DFT results

Crystal; Space group; Case; Theory; Result
cubic perovskite CsCdF3; Pm-3m; O incorporated on the F sublattice (OF), x_O = 4.17%; PBEsol; "lattice constant a 4.468 Å; mean distance from the doped site to its 2 nearest neighbours 2.209 Å; change in volume per atom 0.047 %"
cadmium mercury telluride CdHgTe2; P3m1; -; PBEsol; "lattice constant a 4.598 Å; lattice constant c 7.537 Å"
zinc hafnium oxide ZnHfO3; R3c; -; PBEsol; "lattice constant a 5.264 Å; lattice constant c 14.27 Å; density 8.492 g/cm³; mean distance to the nearest neighbour 2.003 Å; shortest distance between two atoms 1.994 Å"
Pt2GeSi; P21/m; As incorporated on the Ge sublattice (AsGe), x_As = 12.5%; PBE; "lattice constant a 5.740 Å; lattice constant b 3.689 Å; lattice constant c 6.134 Å; mean distance from the doped site to its 8 nearest neighbours 2.749 Å; change in volume per atom 0.527 %"
Ga3Al2As4Sb; Imm2; -; PBE; "lattice constant a 4.131 Å; lattice constant b 4.134 Å; lattice constant c 29.10 Å; density 4.574 g/cm³; mean distance to the nearest neighbour 2.513 Å; shortest distance between two atoms 2.493 Å"
silver tantalum sulfide AgTaS3; Pnma; -; PBEsol; "lattice constant a 10.03 Å; lattice constant b 3.502 Å; lattice constant c 12.27 Å"
gallium indium oxide GaInO3; R3; -; PBEsol; "lattice constant a 5.346 Å; lattice constant c 14.02 Å"
zirconium titanium selenide Zr2TiSe6; -; two-dimensional crystal; PBE; "lattice constant a 6.451 Å; height between the outermost atoms 3.131 Å"